DFT results

[r²SCAN] BaPd2As2 in I4/mmm, tetragonal: unscreened intraband plasma energy = 4.12 eV, lowest bare plasma energy over all polarisations = 2.41 eV, lowest plasmon frequency = 12.78 eV, Q_LSP (−ε′/ε″) at 633 nm = 0.03, solar absorptance at zero transmittance = 47 %, T_lum (film thickness 10 nm) = 42 %
[r2SCAN+U] Cr3Sb(PO4)6 in P1, triclinic: Cr 3d electron count per atom (filled states) = 3.9, Cr 3d-band center vs. VBM (occupied states) = -3.51 eV, Sb 5s electron count per atom (filled states) = 0.7, Sb 5s-band center vs. VBM (occupied states) = -10.68 eV, Sb 5p electron count per atom (filled states) = 1.1, Sb 5p-band center vs. VBM (occupied states) = -7.32 eV
[r²SCAN] PaGeO4Cl in C2/m, monoclinic: effective mass of electrons along the crystallographic b axis = 44 m0, electron effective mass at 18° from the c axis = 49 m0
[r²SCAN] Pb2Zn3(PO4)2(TeO3)2 in P21/c: O 2p electron count per atom (filled states) = 5.1, O 2p-band center vs. VBM (occupied states) = -3.01 eV
[r²SCAN] YCr2C2 in Fddd, orthorhombic: Im ε_inter at ħω = 3 eV = 11, Im ε_inter at ħω = 5 eV = 11
[r²SCAN] CoRhAl2 in P4/mmm: absorptive part ε2 of the interband dielectric function averaged from 800 to 2500 nm = 26
[HSE06] Rb2CaCeS4 in P2/m: calculated Eg (direct) = 2.36 eV, calculated band gap including spin-orbit coupling = 2.02 eV, calculated minimum direct band gap with spin-orbit coupling = 2.25 eV
[r2SCAN+rVV10] Li2PbThCl8 in P-1: average electron effective mass = 3.70 m0
[r²SCAN] Sr2RhSnO6 in P21/c: electron density-of-states effective mass = 4.2 m0, Nc at room temperature = 2.1e+20 per cm³, energy offset of the next same-spin conduction band = 0.06 eV, effective mass of holes = 5.4 m0, m*_DOS,h = 7.0 m0, hole effective density of states (Nv) at room temperature = 4.7e+20 per cm³
[r²SCAN] CaY2S4 in Pnma, orthorhombic: Y 4d electron count per atom (filled states) = 1.7, S 3p electron count per atom (filled states) = 4.9, S 3p-band center vs. VBM (occupied states) = -1.87 eV
[r2SCAN+rVV10] NaCa2Al4(CO3)4(OH)8Cl in P4/nmm: calculated aV (lowest direct gap) = -4.55 eV, modulus of hydrostatic compression = 78.2 GPa
[r²SCAN] Ti3Fe4P4 in Immm: cell volume per atom = 12.2 Å³/atom
[r2SCAN+rVV10] ZrCl (zirconium(I) chloride) in R-3m, rhombohedral: volume-normalised absorption cross-section of a small spherical particle in water over 400–700 nm = 11 μm²/μm³, volume-normalised absorption cross-section of a small spherical particle in water over 700–1350 nm = 4.2 μm²/μm³
[r2SCAN+rVV10] Rb4KTl3Br8 in R-3m, rhombohedral: formation energy from the elements = -1.58 eV per atom
[r²SCAN] Sr2Pt2Al in Immm, orthorhombic: R at λ = 450 nm = 44 %, R at λ = 550 nm = 54 %, R at λ = 633 nm = 54 %, R at λ = 650 nm = 55 %
[r²SCAN] SrRu2Ge3 in Cmcm, orthorhombic: formation energy from the elements = -0.38 eV per atom